Calculated properties

Calculations on an As-on-Se substitution in MoSSe [Pnnm, orthorhombic] (1 in 8) with HSE06+D3(BJ) yield a calculated occupied-unoccupied gap of 0.000 eV. With r²SCAN, we obtain for Mn5Nb4Zr(101) surface [P4/mmm, tetragonal] (6.0 Å film) a magnetization M of 0.81 Bohr magnetons per atom. Calculations on neutral Cd on the Te site in Cd7Se5Te2 [I-4m2, tetragonal] (28-atom cell) with PBEsol (remark: doubtful: the moment doesn't fit the electron count, so bands are partly filled on this k-mesh) yield a net μ_spin per cell of 0.531 Bohr magnetons and a largest local magnetic moment (spin contribution) of 0.057 Bohr magnetons. Calculations on a (110) film of Mg2Sc2MnS6 (about 10 Å thick (on the ordered crystal's own axes), with Se for the outermost S) with HSE06 yield a magnetization M of 0.45 Bohr magnetons per atom. With HSE06, we obtain for the (110) surface of SrZnGa2 [Cmcm] (8.5 Å film) (remark: doubtful: it includes the strain energy of another functional's geometry) a surface formation energy of 0.71 J/m2. With PBEsol+DMFT, we obtain for CrSb3S8 [R-3m, rhombohedral] a largest screened d-shell local moment in the paramagnetic phase of 2.452 Bohr magnetons and a highest instantaneous on-site magnetic moment of the d electrons of 2.903 Bohr magnetons. Calculations on ordered Sn0.8Ge0.2Te [I4, tetragonal] with DD-RSH-CAM yield a calculated width of the largest electronic gap close to EF of 0.682 eV and a calculated occupied-unoccupied gap of 0.682 eV. With r2SCAN+SOC, we obtain for Cu3Pd(100) surface [I4/mmm, tetragonal] (5.5 Å film) (remark: doubtful: it includes the strain energy of another functional's geometry) a surface formation energy of 1.73 J/m2.